crystal; symmetry; case; method; remark; E_vac − E_CBM [eV]
(010) CuHg₂InSe₄ surface; Cm; 6.3 Å thick layer; PBEsol+D3; -; 4.09
Ti2RuNiSb2; I-42d; (110) surface, 8.5 Å film; GGA-PBEsol; -; 4.15
(110) LiNa₃O₅W surface; P-1; 8.7 Å thick layer; WC; -; 1.38
(010) Cu₂GeHgSSe₃ surface; Cm; 4.0 Å thick layer; GGA-PBEsol; -; 4.50
Pb2SeTe; I41/amd; (100) surface, 15.7 Å film; BLYP; -; 3.56
rhodium(III) oxide(II); -; (100) facet, 14.5 Å thick layer; rev-vdW-DF2; -; 4.48
(100) O₅TaV surface; P4/n; 10.2 Å thick layer; GGA-PBEsol; doubtful: the cell's symmetry or starting geometry may have kept it from a lower structure; 5.71
(100) Ca₂O₄Pt surface; Pbam; 8.6 Å thick layer; GGA-PBEsol; -; 3.79